hybrid DFT (HSE06) run on La2MnInSe5 (space group Cmc21, no. 36) finished: calculated bandgap energy = 0.1 eV
hybrid DFT (HSE06) run on chlorogermane (GeH3Cl) (space group Cmc21, no. 36) finished: calculated bandgap energy = 6.0 eV
hybrid DFT (HSE06) run on Mg3ZnO4 (space group Cmmm, no. 65) finished: calculated bandgap energy = 5.3 eV
hybrid DFT (HSE06) run on CdHF (space group Fmmm, no. 69) finished: calculated bandgap energy = 1.0 eV
DFT (r2SCAN) run on Sr2AgZn4Al3 (space group P-4m2, no. 115) finished: calculated bandgap energy = 0.0 eV
hybrid DFT (HSE06) run on InVTe3 (space group P21/m, no. 11) finished: calculated bandgap energy = 0.7 eV
GW (G0W0 from r2SCAN) run on indium titanate (In2TiO5) (space group Pnma, no. 62) finished: calculated bandgap energy = 3.8 eV
hybrid DFT (HSE06) run on Ca2CoSbO6 (space group P21/m, no. 11) finished: calculated bandgap energy = 3.1 eV
hybrid DFT (HSE06) run on Fe2RhBr8 (space group Cm, no. 8) finished: calculated bandgap energy = 1.5 eV
hybrid DFT (HSE06) run on potassium stannate trihydrate (K2Sn(OH)6) (space group R-3, no. 148) finished: calculated bandgap energy = 5.7 eV
hybrid DFT (HSE06) run on Ga3PTe3 (space group Cm, no. 8) finished: calculated bandgap energy = 0.4 eV
hybrid DFT (HSE06) run on Cd6PdO8 (space group Fm-3m, no. 225) finished: calculated bandgap energy = 1.5 eV
r2SCAN+rVV10 run on NiRu3Sb12 (space group R-3, no. 148) finished: calculated bandgap energy = 0.0 eV
hybrid DFT (HSE06) run on Cs2KTlCl6 (space group Fm-3m, no. 225) finished: calculated bandgap energy = 3.8 eV
hybrid DFT (HSE06) run on Ag6MgF12 (space group R-3, no. 148) finished: calculated bandgap energy = 0.0 eV
DFT (r2SCAN) run on AgPd2O4 (space group Fd-3m, no. 227) finished: calculated bandgap energy = 0.0 eV
hybrid DFT (HSE06) run on Pd14SnTe (space group P4/mmm, no. 123) finished: calculated bandgap energy = 0.0 eV
hybrid DFT (HSE06) run on CsRb2CuO2 (space group Pnnm, no. 58) finished: calculated bandgap energy = 3.0 eV
hybrid DFT (HSE06) run on ScCm2TaO7 (space group Imma, no. 74) finished: calculated bandgap energy = 4.3 eV
DFT (r2SCAN) run on Fe6Ni5Cu (space group Cmmm, no. 65) finished: calculated bandgap energy = 0.0 eV
DFT (r2SCAN) run on Y4Mg3Ga (space group P4/mmm, no. 123) finished: calculated bandgap energy = 0.0 eV
DFT (r2SCAN) run on Ca13Al14 (space group C2/m) finished: calculated bandgap energy = 0.0 eV
hybrid DFT (HSE06) run on huntite-type ytterbium aluminum borate finished: calculated bandgap energy = 4.0 eV
hybrid DFT (HSE06) run on La2O2S (space group P63/mmc) finished: calculated bandgap energy = 3.9 eV